At the MACE-MPA-0 (machine-learned potential) level, Nb₃TiC₄ (space group Cmmm) shows an isotropic shear modulus μ (Hill approximation) of 187.9 GPa, an aggregate Young's modulus Y (VRH) of 469.6 GPa, a Poisson's ratio ν_H in the Hill approximation of 0.250, a polycrystalline longitudinal elastic wave velocity v_l of 8.968 km s⁻¹, an isotropic aggregate V_S of 5.178 km s⁻¹ and a Debye characteristic temperature from elastic data of 767.3 K.

At the MACE-MPA-0 (machine-learned potential) level, MgCd₃S₂Se₂ (space group R3m) shows an isotropic shear modulus μ (Hill approximation) of 28.88 GPa, an aggregate Young's modulus Y (VRH) of 75.35 GPa, a C11 of 103.2 GPa, a C12 of 43.98 GPa, a C13 of 44.56 GPa and a C33 of 105.1 GPa.

At the MACE-MPA-0 (machine-learned potential) level, Nb₂Ir₃ (space group Immm) shows an isotropic shear modulus μ (Hill approximation) of 95.67 GPa, an aggregate Young's modulus Y (VRH) of 254.0 GPa, a Poisson's ratio ν_H in the Hill approximation of 0.328, a polycrystalline longitudinal elastic wave velocity v_l of 4.836 km s⁻¹, an isotropic aggregate V_S of 2.448 km s⁻¹ and a Debye characteristic temperature from elastic data of 325.2 K.

At the PBEsol level, Cs2Ag2HfSe3S (space group P1) shows an isotropic shear modulus μ (Hill approximation) of 14.02 GPa, an aggregate Young's modulus Y (VRH) of 35.37 GPa, a maximum zone-centre phonon frequency ω_max of the modelled cell of 349.2 cm⁻¹, a mixing energy relative to Cs₂Ag₂HfSe₄ and Cs₂Ag₂HfS₄ in the C222 structure of 0.653 meV atom⁻¹, a Poisson's ratio ν_H in the Hill approximation of 0.262 and a polycrystalline longitudinal elastic wave velocity v_l of 2.747 km s⁻¹.

According to PET-OMat-S (machine-learned potential), CrMn2Ni (space group P4/mmm) has an isotropic shear modulus μ (Hill approximation) of 45.84 GPa, an aggregate Young's modulus Y (VRH) of 113.3 GPa, a C11 of 118.6 GPa, a C12 of 100.3 GPa, a C13 of 35.65 GPa and a C33 of 92.88 GPa.

According to PET-OMat-S (machine-learned potential), K2LiI2Br (space group Immm) has an isotropic shear modulus μ (Hill approximation) of 5.60 GPa, an aggregate Young's modulus Y (VRH) of 14.63 GPa, a Poisson's ratio ν_H in the Hill approximation of 0.305, a polycrystalline longitudinal elastic wave velocity v_l of 2.555 km s⁻¹, an isotropic aggregate V_S of 1.353 km s⁻¹ and a Debye characteristic temperature from elastic data of 134.1 K.

According to SevenNet-0 (machine-learned potential), Ga₄PAs₂Sb (space group I4̄) has an isotropic shear modulus μ (Hill approximation) of 23.22 GPa, an aggregate Young's modulus Y (VRH) of 61.14 GPa, a C11 of 79.27 GPa, a C12 of 43.04 GPa, a C13 of 43.73 GPa and a C33 of 80.67 GPa.

According to PET-OMAD-S (machine-learned potential), CdZn₄Al₂ (space group C2/m) has an isotropic shear modulus μ (Hill approximation) of 18.58 GPa, an aggregate Young's modulus Y (VRH) of 51.24 GPa, a Poisson's ratio ν_H in the Hill approximation of 0.379, a polycrystalline longitudinal elastic wave velocity v_l of 3.920 km s⁻¹, an isotropic aggregate V_S of 1.731 km s⁻¹ and a Debye characteristic temperature from elastic data of 229.1 K.

According to SevenNet-0 (machine-learned potential), Sc6Al2O (space group Fm-3m) has an isotropic shear modulus μ (Hill approximation) of 36.76 GPa, an aggregate Young's modulus Y (VRH) of 98.26 GPa, a C11 of 128.2 GPa, a C12 of 86.31 GPa, a C44 of 53.55 GPa and a Poisson's ratio ν_H in the Hill approximation of 0.337.

According to SevenNet-0 (machine-learned potential), Fe₆Co₂NiSi₃ (space group Imm2) has an isotropic shear modulus μ (Hill approximation) of 41.96 GPa, an aggregate Young's modulus Y (VRH) of 117.4 GPa, a maximum zone-centre phonon frequency ω_max of the modelled cell of 345.6 cm⁻¹, a mixing energy relative to Fe₂CoSi and Fe₂NiSi in the F4̄3m structure of -4.293 meV atom⁻¹, a Poisson's ratio ν_H in the Hill approximation of 0.399 and a polycrystalline longitudinal elastic wave velocity v_l of 5.785 km s⁻¹.

According to PET-MAD-S 1.6 (machine-learned potential), Cs2MgCdAsP (space group I212121) has an isotropic shear modulus μ (Hill approximation) of 16.75 GPa, an aggregate Young's modulus Y (VRH) of 39.94 GPa, a maximum zone-centre phonon frequency ω_max of the modelled cell of 275.3 cm⁻¹, a mixing energy relative to Cs₂MgCdP₂ and Cs₂MgCdAs₂ in the P4̄m2 structure of 1.168 meV atom⁻¹, a Poisson's ratio ν_H in the Hill approximation of 0.192 and a polycrystalline longitudinal elastic wave velocity v_l of 3.074 km s⁻¹.

According to MACE-MPA-0 (machine-learned potential), ordered Al₀.₂₅In₀.₇₅Se (space group Pm3̄m) has an isotropic shear modulus μ (Hill approximation) of 18.18 GPa, an aggregate Young's modulus Y (VRH) of 46.08 GPa, a maximum zone-centre phonon frequency ω_max of the modelled cell of 139.5 cm⁻¹, a Poisson's ratio ν_H in the Hill approximation of 0.267, a polycrystalline longitudinal elastic wave velocity v_l of 3.156 km s⁻¹ and an isotropic aggregate V_S of 1.779 km s⁻¹.